Simulation summary

## FeMnTlS$_3$ (P-1, triclinic)
r²SCAN results
nearest-neighbour bond length d(Fe–S): 2.25 Å
nearest-neighbour bond length d(Mn–S): 2.41 Å
nearest-neighbour bond length d(Tl–S): 3.06 Å

## ZrFe4Ni (F-43m)
r²SCAN results
NN Fe–Fe separation: 2.41 Å
nearest-neighbour bond length d(Fe–Ni): 2.83 Å
nearest-neighbour bond length d(Zr–Fe): 2.83 Å

## Ag$_3$Br$_3$Cl$_2$ (Cm, monoclinic)
r²SCAN+rVV10 results
nearest-neighbour bond length d(Ag–Cl): 2.49 Å
nearest-neighbour bond length d(Ag–Br): 2.59 Å

## FeMnB (P-1, triclinic)
r²SCAN results
NN B–B separation: 1.87 Å
nearest-neighbour bond length d(Fe–B): 2.16 Å
nearest-neighbour bond length d(Mn–B): 2.17 Å

## InCs$_4$Br$_6$ (P4/mnc, tetragonal)
r²SCAN+rVV10 results
nearest-neighbour bond length d(In–Br): 2.84 Å
nearest-neighbour bond length d(Cs–Br): 3.56 Å

## InAg$_4$Ba$_2$Ge$_3$ (P-4m2, tetragonal)
r²SCAN results
nearest-neighbour bond length d(Ag–Ge): 2.65 Å
nearest-neighbour bond length d(Ag–In): 2.79 Å
nearest-neighbour bond length d(Ba–Ge): 3.50 Å

## Co$_2$LaSb$_2$ (I4/mmm, tetragonal)
r²SCAN results
nearest-neighbour bond length d(Co–Sb): 2.49 Å
nearest-neighbour bond length d(La–Sb): 3.44 Å

## V$_2$Ti$_2$Li$_3$O$_8$ (C2/m, monoclinic)
r²SCAN+U results
nearest-neighbour bond length d(V–O): 1.97 Å
nearest-neighbour bond length d(Ti–O): 1.98 Å
nearest-neighbour bond length d(Li–O): 2.07 Å

## Mn$_5$V$_4$Nb (P4/mmm, tetragonal)
r²SCAN results
nearest-neighbour bond length d(V–Mn): 2.54 Å
nearest-neighbour bond length d(Nb–Mn): 2.83 Å

## Ru$_3$U$_2$Si$_5$ (C2/c, monoclinic)
r²SCAN results
nearest-neighbour bond length d(Ru–Si): 2.37 Å
nearest-neighbour bond length d(U–Si): 2.97 Å

## Ag$_3$CaGe$_2$ (Immm, orthorhombic)
r²SCAN results
NN Ge–Ge separation: 2.44 Å
nearest-neighbour bond length d(Ag–Ge): 2.61 Å
nearest-neighbour bond length d(Ca–Ag): 3.04 Å

## Cr3RhB3 (Cmcm)
r²SCAN results
NN B–B separation: 1.75 Å
nearest-neighbour bond length d(Rh–B): 2.13 Å
nearest-neighbour bond length d(Cr–B): 2.19 Å

## RuNiSr$_4$O$_8$ (Cmmm, orthorhombic)
r²SCAN+U results
nearest-neighbour bond length d(Ru–O): 1.92 Å
nearest-neighbour bond length d(Ni–O): 1.94 Å
nearest-neighbour bond length d(Sr–O): 2.45 Å

## K$_2$CmF$_7$ (C2/c, monoclinic)
r²SCAN results
nearest-neighbour distance d(Cm–F): 2.14 Å
nearest-neighbour bond length d(K–F): 2.65 Å

## BaGe3Se4 (Pm)
r²SCAN+rVV10 results
nearest-neighbour bond length d(Ge–Se): 2.44 Å
nearest-neighbour bond length d(Ba–Se): 3.19 Å

## AuNiY$_2$C (P4/mmm, tetragonal)
r²SCAN results
nearest-neighbour bond length d(Ni–C): 1.83 Å
nearest-neighbour bond length d(Y–C): 2.50 Å
nearest-neighbour bond length d(Y–Au): 3.09 Å

## Sc2Ni2Rh4P (I4/mmm)
r²SCAN results
nearest-neighbour bond length d(Ni–P): 2.09 Å
nearest-neighbour bond length d(Rh–P): 2.19 Å
nearest-neighbour bond length d(Sc–Rh): 2.82 Å

## ZnAu$_6$Sr$_2$Ge (C2/m, monoclinic)
r²SCAN results
nearest-neighbour bond length d(Au–Zn): 2.58 Å
nearest-neighbour bond length d(Au–Ge): 2.61 Å
nearest-neighbour bond length d(Sr–Au): 3.20 Å

## Au$_6$Co$_3$La$_{14}$ (P3m1, trigonal)
r²SCAN results
nearest-neighbour bond length d(La–Co): 2.32 Å
nearest-neighbour bond length d(La–Au): 2.98 Å

## GaScRb$_2$I$_6$ (R-3, rhombohedral)
r²SCAN+rVV10 results
nearest-neighbour bond length d(Sc–I): 2.89 Å
nearest-neighbour bond length d(Ga–I): 3.16 Å
nearest-neighbour bond length d(Rb–I): 3.65 Å

## Tl$_3$BiP$_2$O$_8$ (P-3m1, trigonal)
r²SCAN results
nearest-neighbour bond length d(P–O): 1.52 Å
nearest-neighbour bond length d(Bi–O): 2.34 Å
nearest-neighbour bond length d(Tl–O): 2.53 Å

## Al$_3$Pt$_4$Sc (R-3m, rhombohedral)
r²SCAN results
nearest-neighbour bond length d(Pt–Al): 2.45 Å
nearest-neighbour bond length d(Sc–Pt): 2.89 Å

## AlAg$_2$ (Pnma, orthorhombic)
r²SCAN results
nearest-neighbour bond length d(Ag–Al): 2.76 Å

## FeMg$_2$Ge$_2$ (C2/m, monoclinic)
r²SCAN results
nearest-neighbour bond length d(Fe–Ge): 2.36 Å
nearest-neighbour bond length d(Mg–Ge): 2.76 Å